Computed values

crystal, symmetry, functional, result
monoclinic V2AuTe6, C2/m, r²SCAN+rVV10, total DOS at the Fermi energy calculated with SOC 0.38 per eV per atom
cubic spinel Zn2GeO4, -, r²SCAN, average QTAIM atomic volume of Zn 8.3 Å^3; average QTAIM atomic volume of Ge 7.9 Å^3; average QTAIM atomic volume of O 11.9 Å^3